We ran r2SCAN+rVV10 on BaLaMnTe₄ (P2₁/m) and found that its net magnetic moment μ is 0.00 μB per atom. When K2SiAs2 (Ibam) is calculated with r2SCAN+rVV10, the electron effective mass me* along the c direction is 0.54 m₀, the a-axis electron effective mass is 0.83 m₀ and the b-axis electron effective mass is 1.8 m₀. When SrCoZn (Imma) is calculated with r2SCAN, the Sr 4d contribution to N(EF) in states per eV per Sr atom is 0.44, the Co 3d contribution to N(EF) in states per eV per Co atom is 0.27 and the Zn 3d contribution to N(EF) in states per eV per Zn atom is 0.005. When C9H14EuN3O10S3 (P-1) is calculated with r2SCAN+rVV10, the per-atom electron population of the occupied S(3p) states is 3.8 and the VBM-referenced center of mass of the occupied S 3p partial DOS is -2.40 eV. When Ba₄SrMn₂O₉ (P321) is calculated with r2SCAN+U, the NN Mn–O separation is 1.88 Å, the NN Sr–O separation is 2.44 Å and the NN Ba–O separation is 2.72 Å. We ran r2SCAN+U+rVV10 on CsLiMnCl₆ (P312) and found that its magnetic Curie temperature is 6.9 K, its mean-field transition temperature TMF is 14 K, its θCW is 14 K and its spin wave (SW) bandwidth WSW is 3.7 meV. We ran r2SCAN on ScZnSi (P6₃/mmc) and found that its Bader partial charge averaged over Sc sites is 1.53 e, its Bader partial charge averaged over Zn sites is -0.45 e and its Bader partial charge averaged over Si sites is -1.09 e. When Yb₂CoOsO₆ (P1̄) is calculated with r2SCAN+U, the principal EFG component Vzz at the Co site is 9.68 ×10²¹ V/m², the EFG asymmetry parameter η at the Co site is 0.37, the unsigned quadrupole coupling constant (QCC) of Co is 98.3 MHz and the highest NQR transition frequency for Co is 20.8 MHz. We ran r2SCAN on Eu₃Rh₄Pb₁₃ (Pm3̄n) and found that its K0 is 65 GPa. We ran r2SCAN on HfMo₅ (Cmmm) and found that its per-atom electron population of the occupied Hf(5d) states is 3.1, its centroid of the occupied Hf 5d PDOS (EF = 0) is -2.08 eV, its per-atom electron population of the occupied Mo(4d) states is 5.2 and its centroid of the occupied Mo 4d PDOS (EF = 0) is -2.43 eV. When RbNaCa2Nb4O13 (P4/mmm) is calculated with r2SCAN, the E(VB) − E(VB−1) is 0.00 eV. When Ba₃MgRe₂O₉ (P3̄m1) is calculated with r2SCAN, the NN Re–O separation is 1.93 Å, the NN Mg–O separation is 2.11 Å and the NN Ba–O separation is 2.83 Å.